{"compound": "bilayer of GaSe-type Ga2SSe (S-Ga-Ga-Se from the bottom) on H-MoTe2 in AbA BccB stacking", "system": "stacking notation starts at the bottom, capitals mark anions, common in-plane lattice imposed on the layers", "method": "rev-vdW-DF2", "remark": "not checked against measurements", "valence band edge E_v relative to the vacuum above the top surface [eV]": -4.986, "E_CBM − E_vac (top side) [eV]": -4.010}
{"compound": "monolayer HfS2 supported by a polar CuBiP2S6 monolayer", "system": "HfS2(√3×√3)/polar layer(1×1), interlayer twist 30°, polar layer strained to commensurability, its Cu-free face at the interface, its dipole away from the interface", "method": "HSE06 on r2SCAN+rVV10 geometries", "remark": "not checked against measurements", "valence band maximum relative to the vacuum above (at 0.47 of the way from Γ to M in the supercell's folded zone) [eV]": -6.786, "fraction of the VBM probability density in layer 1 from the bottom [%]": 96, "fraction of the VBM probability density in layer 2 from the bottom [%]": 4, "CBM relative to the vacuum level above, at M of the folded supercell Brillouin zone [eV]": -4.932, "CBM weight on layer 1 from the bottom [%]": 1, "CBM weight on layer 2 from the bottom [%]": 99}
{"compound": "anti-aligned MgCl2-on-GaS bilayer in the AbbA CbA registry", "system": "stacking notation starts at the bottom, capitals mark anions, common in-plane lattice imposed on the layers", "method": "rev-vdW-DF2 with spin-orbit coupling", "remark": "not checked against measurements", "valence band maximum with respect to the top-side vacuum level, at 0.25 of the Γ→K distance [eV]": -6.279, "fraction of the VBM probability density in layer 1 from the bottom [%]": 97, "fraction of the VBM probability density in layer 2 from the bottom [%]": 3, "E_CBM at Γ w.r.t. the vacuum above the top surface [eV]": -3.896, "CBM weight on layer 1 from the bottom [%]": 98, "CBM weight on layer 2 from the bottom [%]": 2}
{"compound": "parallel bilayer GaSe with AbbA BccB stacking", "system": "vertical pressure P_z = 8 GPa, site labels in bottom-up order, uppercase anions", "method": "DFT (LDA)", "remark": "not checked against measurements", "valence band edge E_v relative to the vacuum above the top surface [eV]": -5.237, "E_CBM − E_vac (top side) [eV]": -4.055}
{"compound": "AbA-BcB-stacked parallel H-WTe2 bilayer", "system": "stacking sequence read from the bottom up, capital letters denote anions", "method": "HSE06 on r2SCAN+rVV10 geometries", "remark": "not checked against measurements", "VBM energy at K with the top-side vacuum level set to zero [eV]": -4.995, "fraction of the VBM probability density in layer 1 from the bottom [%]": 1, "fraction of the VBM probability density in layer 2 from the bottom [%]": 99, "E_CBM(K) − E_vac (top side) [eV]": -3.576, "CBM weight on layer 1 from the bottom [%]": 100, "CBM weight on layer 2 from the bottom [%]": 0.00}
{"compound": "MoSSe/BP bilayer (MoSSe as Se-Mo-S from the bottom, BP uppermost) in AbA Ba stacking", "system": "stacking notation starts at the bottom, capitals mark anions, common in-plane lattice imposed on the layers", "method": "rev-vdW-DF2 with spin-orbit coupling", "remark": "not checked against measurements", "VBM energy at K with the top-side vacuum level set to zero [eV]": -5.338, "fraction of the VBM probability density in layer 1 from the bottom [%]": 2, "fraction of the VBM probability density in layer 2 from the bottom [%]": 98, "E_CBM(K) − E_vac (top side) [eV]": -4.414, "CBM weight on layer 1 from the bottom [%]": 86, "CBM weight on layer 2 from the bottom [%]": 14}
{"compound": "AbC/AbC-stacked ZrSSe over HfSe2 (Se, Zr and S planes from the bottom up)", "system": "stacking notation starts at the bottom, capitals mark anions, common in-plane lattice imposed on the layers", "method": "r2SCAN+rVV10", "remark": "not checked against measurements", "valence-band maximum (VBM) at Γ vs. vacuum above the slab [eV]": -5.858, "fraction of the VBM probability density in layer 1 from the bottom [%]": 99, "fraction of the VBM probability density in layer 2 from the bottom [%]": 1, "conduction band minimum at M relative to the top vacuum level [eV]": -5.139, "CBM weight on layer 1 from the bottom [%]": 4, "CBM weight on layer 2 from the bottom [%]": 96}
{"compound": "monolayer GaS on a polar monolayer of CuGaP2Se6", "system": "√3×√3 on 1×1 cells, rotated by 30°, the polar layer strained to fit, the polar layer's dipole away from GaS, which lies on its side without the Cu", "method": "optB86b-vdW", "remark": "not checked against measurements; the polarity is only the starting one, as the polar layer doesn't keep both", "valence band edge E_v relative to the vacuum above the top surface [eV]": -5.143, "E_CBM − E_vac (top side) [eV]": -4.579}
{"compound": "monolayer NbOI2 in the NbOI2-type structure", "system": "biaxial strain ε = +4%, relaxation started from a polar configuration", "method": "PBEsol with spin-orbit coupling", "remark": "not checked against measurements", "valence band maximum relative to the vacuum above (at X) [eV]": -5.175, "E_CBM at Γ w.r.t. the vacuum above the top surface [eV]": -4.215}
{"compound": "parallel bilayer CaBr2 (CdI2 prototype) in the eclipsed AA stacking AbC AbC", "system": "stacking sequence read from the bottom up, capital letters denote anions", "method": "r2SCAN+rVV10", "remark": "not checked against measurements", "top of the valence band at 0.22 of the distance from Γ to M referred to the vacuum level above [eV]": -7.807, "fraction of the VBM probability density in layer 1 from the bottom [%]": 50, "fraction of the VBM probability density in layer 2 from the bottom [%]": 50, "conduction band minimum at M relative to the top vacuum level [eV]": -2.530, "CBM weight on layer 1 from the bottom [%]": 50, "CBM weight on layer 2 from the bottom [%]": 50}
{"compound": "PtSSe (S-Pt-Se from the bottom) on HfS2 bilayer with the HfS2 layer on AbC and the PtSSe layer on BcA sites", "system": "stacking notation starts at the bottom, capitals mark anions, common in-plane lattice imposed on the layers", "method": "DFT (LDA)", "remark": "not checked against measurements", "valence band edge E_v relative to the vacuum above the top surface [eV]": -5.524, "E_CBM − E_vac (top side) [eV]": -4.758}
{"compound": "bilayer of GaSe-type Ga2SeTe (Se-Ga-Ga-Te from the bottom) in AbbA CaaC stacking", "system": "stacking sequence read from the bottom up, capital letters denote anions", "method": "r2SCAN+rVV10", "remark": "not checked against measurements", "valence-band maximum (VBM) at Γ vs. vacuum above the slab [eV]": -5.019, "fraction of the VBM probability density in layer 1 from the bottom [%]": 100, "fraction of the VBM probability density in layer 2 from the bottom [%]": 0.00, "E_CBM at Γ w.r.t. the vacuum above the top surface [eV]": -3.689, "CBM weight on layer 1 from the bottom [%]": 18, "CBM weight on layer 2 from the bottom [%]": 82}
{"compound": "a bilayer of PtSSe (Se-Pt-S from the bottom) on ZrS2 in AbC BaC stacking", "system": "sites lettered from the bottom, anions in capitals, strained to a common lattice", "method": "optB86b-vdW", "remark": "not checked against measurements", "valence band edge E_v relative to the vacuum above the top surface [eV]": -6.517, "E_CBM − E_vac (top side) [eV]": -6.268}
{"compound": "PtSSe (Se/Pt/S, bottom to top) atop monolayer PtS2, AbC AcB stacking", "system": "stacking notation starts at the bottom, capitals mark anions, common in-plane lattice imposed on the layers", "method": "rev-vdW-DF2 with spin-orbit coupling", "remark": "not checked against measurements", "valence band maximum with respect to the top-side vacuum level, at 0.25 of the Γ→K distance [eV]": -6.211, "fraction of the VBM probability density in layer 1 from the bottom [%]": 34, "fraction of the VBM probability density in layer 2 from the bottom [%]": 66, "conduction band minimum (CBM) relative to the top-side vacuum level, at 0.50 of the way from Γ to M [eV]": -5.321, "CBM weight on layer 1 from the bottom [%]": 70, "CBM weight on layer 2 from the bottom [%]": 30}
{"compound": "GaS monolayer supported on a polar α-In2Se3-like Ga2Te3 monolayer", "system": "(2×2)/(√3×√3)R30° supercell, polar layer strained to match, polarization pointing away from GaS on its octahedral side", "method": "rev-vdW-DF2 with spin-orbit coupling", "remark": "not checked against measurements; rough, as the gap is nearly or fully closed", "valence band maximum relative to the vacuum above, at Γ in the supercell's folded zone [eV]": -5.219, "fraction of the VBM probability density in layer 1 from the bottom [%]": 100, "fraction of the VBM probability density in layer 2 from the bottom [%]": 0.00, "conduction band minimum relative to the vacuum above (at 0.13 of the way from M to K in the supercell's folded zone) [eV]": -5.073, "CBM weight on layer 1 from the bottom [%]": 99, "CBM weight on layer 2 from the bottom [%]": 1}
{"compound": "a bilayer of GaSe-type Ga2SeTe (Te-Ga-Ga-Se from the bottom) on ZrSe2 in AbC AccA stacking", "system": "sites lettered from the bottom, anions in capitals, strained to a common lattice", "method": "HSE06 on r2SCAN+rVV10 geometries", "remark": "not checked against measurements", "valence-band maximum (VBM) at Γ vs. vacuum above the slab [eV]": -5.655, "fraction of the VBM probability density in layer 1 from the bottom [%]": 0.00, "fraction of the VBM probability density in layer 2 from the bottom [%]": 100, "conduction band minimum at M relative to the top vacuum level [eV]": -5.194, "CBM weight on layer 1 from the bottom [%]": 99, "CBM weight on layer 2 from the bottom [%]": 1}
{"compound": "2-QL In2S3 film (α-In2Se3 prototype) with AbBcA–BaCcB stacking and an octahedral–octahedral interface", "system": "biaxial strain of -2%, stacking sequence read from the bottom up, capital letters denote anions", "method": "DFT (LDA)", "remark": "not checked against measurements; a layer's own planes slip at some shifts, so it may keep its form only by symmetry", "valence band edge E_v relative to the vacuum above the top surface [eV]": -5.429, "E_CBM − E_vac (top side) [eV]": -4.431}
{"compound": "bilayer of WSiGeN4 (N-Ge-N-W-N-Si-N from the bottom) on MoSi2N4 in AbBcBbA BcCaCcB stacking", "system": "stacking notation starts at the bottom, capitals mark anions, common in-plane lattice imposed on the layers", "method": "r2SCAN+rVV10", "remark": "not checked against measurements", "valence-band maximum (VBM) at Γ vs. vacuum above the slab [eV]": -4.687, "fraction of the VBM probability density in layer 1 from the bottom [%]": 97, "fraction of the VBM probability density in layer 2 from the bottom [%]": 3, "E_CBM(K) − E_vac (top side) [eV]": -3.092, "CBM weight on layer 1 from the bottom [%]": 0.00, "CBM weight on layer 2 from the bottom [%]": 100}
{"compound": "bilayer of HfSSe (Se-Hf-S from the bottom) on HfSSe (S-Hf-Se from the bottom) in AbC BcA stacking", "system": "stacking sequence read from the bottom up, capital letters denote anions", "method": "r2SCAN+rVV10", "remark": "not checked against measurements", "valence-band maximum (VBM) at Γ vs. vacuum above the slab [eV]": -6.076, "fraction of the VBM probability density in layer 1 from the bottom [%]": 50, "fraction of the VBM probability density in layer 2 from the bottom [%]": 50, "conduction band minimum at M relative to the top vacuum level [eV]": -5.032, "CBM weight on layer 1 from the bottom [%]": 50, "CBM weight on layer 2 from the bottom [%]": 50}
{"compound": "a 5-layer stack of InSe in AbbA CaaC AbbA BccB CaaC stacking", "system": "sites lettered from the bottom, anions in capitals", "method": "HSE06 on r2SCAN+rVV10 geometries", "remark": "not checked against measurements", "valence band maximum with respect to the top-side vacuum level, at 0.07 of the Γ→K distance [eV]": -5.872, "fraction of the VBM probability density in layer 1 from the bottom [%]": 10, "fraction of the VBM probability density in layer 2 from the bottom [%]": 26, "fraction of the VBM probability density in layer 3 from the bottom [%]": 32, "fraction of the VBM probability density in layer 4 from the bottom [%]": 24, "fraction of the VBM probability density in layer 5 from the bottom [%]": 9}
{"compound": "a bilayer of GaSe-type Ga2SSe (S-Ga-Ga-Se from the bottom) on HfS2 in AbC AccA stacking", "system": "sites lettered from the bottom, anions in capitals, strained to a common lattice", "method": "r2SCAN+rVV10", "remark": "not checked against measurements", "valence band maximum with respect to the top-side vacuum level, at 0.17 of the Γ→K distance [eV]": -6.084, "fraction of the VBM probability density in layer 1 from the bottom [%]": 12, "fraction of the VBM probability density in layer 2 from the bottom [%]": 88, "conduction band minimum at M relative to the top vacuum level [eV]": -4.877, "CBM weight on layer 1 from the bottom [%]": 99, "CBM weight on layer 2 from the bottom [%]": 1}
{"compound": "bilayer of WSiGeN4 (N-Si-N-W-N-Ge-N from the bottom) on WSi2N4 in AbBcBbA CbBaBbC stacking", "system": "stacking notation starts at the bottom, capitals mark anions, common in-plane lattice imposed on the layers", "method": "DFT (LDA)", "remark": "not checked against measurements", "valence band edge E_v relative to the vacuum above the top surface [eV]": -5.767, "E_CBM − E_vac (top side) [eV]": -3.947}
{"compound": "bilayer of GaSe-type Ga2SSe (Se-Ga-Ga-S from the bottom) on PtSe2 in AbC BccB stacking", "system": "stacking notation starts at the bottom, capitals mark anions, common in-plane lattice imposed on the layers", "method": "optB86b-vdW", "remark": "not checked against measurements", "valence band edge E_v relative to the vacuum above the top surface [eV]": -5.772, "E_CBM − E_vac (top side) [eV]": -4.581}
{"compound": "bilayer of BiTeI (Te-Bi-I from the bottom) in AbC AcB stacking", "system": "stacking sequence read from the bottom up, capital letters denote anions", "method": "r2SCAN+rVV10", "remark": "not checked against measurements", "valence band maximum with respect to the top-side vacuum level, at 0.24 of the Γ→K distance [eV]": -6.147, "fraction of the VBM probability density in layer 1 from the bottom [%]": 6, "fraction of the VBM probability density in layer 2 from the bottom [%]": 94, "E_CBM at Γ w.r.t. the vacuum above the top surface [eV]": -4.686, "CBM weight on layer 1 from the bottom [%]": 90, "CBM weight on layer 2 from the bottom [%]": 10}
{"compound": "bilayer of ZrSSe (Se-Zr-S from the bottom) on ZrSSe (S-Zr-Se from the bottom) in AbC AbC stacking", "system": "stacking sequence read from the bottom up, capital letters denote anions", "method": "r2SCAN+rVV10", "remark": "not checked against measurements", "valence-band maximum (VBM) at Γ vs. vacuum above the slab [eV]": -6.183, "fraction of the VBM probability density in layer 1 from the bottom [%]": 50, "fraction of the VBM probability density in layer 2 from the bottom [%]": 50, "conduction band minimum at M relative to the top vacuum level [eV]": -5.178, "CBM weight on layer 1 from the bottom [%]": 50, "CBM weight on layer 2 from the bottom [%]": 50}
{"compound": "a bilayer of HfSSe (S-Hf-Se from the bottom) on HfS2 in AbC AcB stacking", "system": "sites lettered from the bottom, anions in capitals, strained to a common lattice", "method": "rev-vdW-DF2", "remark": "not checked against measurements", "valence band edge E_v relative to the vacuum above the top surface [eV]": -5.833, "E_CBM − E_vac (top side) [eV]": -5.285}
{"compound": "a 6-layer stack of MoS2 in AbA BcB CaC AbA BcB AbA stacking", "system": "sites lettered from the bottom, anions in capitals", "method": "rev-vdW-DF2 with spin-orbit coupling", "remark": "not checked against measurements", "valence-band maximum (VBM) at Γ vs. vacuum above the slab [eV]": -5.508, "fraction of the VBM probability density in layer 1 from the bottom [%]": 0.00, "fraction of the VBM probability density in layer 2 from the bottom [%]": 2, "fraction of the VBM probability density in layer 3 from the bottom [%]": 11, "fraction of the VBM probability density in layer 4 from the bottom [%]": 34, "fraction of the VBM probability density in layer 5 from the bottom [%]": 42}
{"compound": "bilayer of GaSe-type GaInS2 (S-Ga-In-S from the bottom) on GaSe in AbbA BaaB stacking", "system": "stacking notation starts at the bottom, capitals mark anions, common in-plane lattice imposed on the layers", "method": "HSE06 on r2SCAN+rVV10 geometries", "remark": "not checked against measurements", "valence band maximum with respect to the top-side vacuum level, at 0.14 of the Γ→K distance [eV]": -6.585, "fraction of the VBM probability density in layer 1 from the bottom [%]": 72, "fraction of the VBM probability density in layer 2 from the bottom [%]": 28, "E_CBM at Γ w.r.t. the vacuum above the top surface [eV]": -4.306, "CBM weight on layer 1 from the bottom [%]": 10, "CBM weight on layer 2 from the bottom [%]": 90}
{"compound": "a bilayer of BiTeCl (Te-Bi-Cl from the bottom) on BiTeCl (Cl-Bi-Te from the bottom) in AcB AcB stacking", "system": "sites lettered from the bottom, anions in capitals", "method": "rev-vdW-DF2", "remark": "not checked against measurements", "valence band edge E_v relative to the vacuum above the top surface [eV]": -6.514, "E_CBM − E_vac (top side) [eV]": -5.302}
{"compound": "a bilayer of SnSSe (S-Sn-Se from the bottom) on GaSe in AbbA CbA stacking", "system": "sites lettered from the bottom, anions in capitals, strained to a common lattice", "method": "HSE06 on r2SCAN+rVV10 geometries", "remark": "not checked against measurements", "valence band maximum with respect to the top-side vacuum level, at 0.21 of the Γ→K distance [eV]": -5.971, "fraction of the VBM probability density in layer 1 from the bottom [%]": 92, "fraction of the VBM probability density in layer 2 from the bottom [%]": 8, "conduction band minimum at M relative to the top vacuum level [eV]": -4.881, "CBM weight on layer 1 from the bottom [%]": 2, "CBM weight on layer 2 from the bottom [%]": 98}
{"compound": "a parallel bilayer of GaSe-type AlSe on PtSe2 in AbC BccB stacking", "system": "sites lettered from the bottom, anions in capitals, strained to a common lattice", "method": "rev-vdW-DF2", "remark": "not checked against measurements", "valence band edge E_v relative to the vacuum above the top surface [eV]": -5.553, "E_CBM − E_vac (top side) [eV]": -4.374}
{"compound": "bilayer of GaSe-type GaInS2 (S-Ga-In-S from the bottom) on PtSe2 in AbC AbbA stacking", "system": "stacking notation starts at the bottom, capitals mark anions, common in-plane lattice imposed on the layers", "method": "optB86b-vdW", "remark": "not checked against measurements", "valence band edge E_v relative to the vacuum above the top surface [eV]": -5.930, "E_CBM − E_vac (top side) [eV]": -4.699}